Calculations on the band of the O-H stretch of hydrogen-bonded OH bonded to two Hf and Mo (one mode per cell) at the reacting site after the step N-H* + MoO2Cl2 → N-MoO2Cl* + HCl on aminated monoclinic HfO₂(001) with surface densities of 3.8 bridging NH₂/nm² and 3.8 bridging OH/nm² (in-plane cell area of 1.1 nm²) with r2SCAN+rVV10 (remark: such values missed their lab check in r2SCAN+rVV10; the product may have lower forms; rough for a hydrogen-bonded group) yield a 0→1 transition wavenumber (Morse oscillator estimate) of 3409 cm^-1.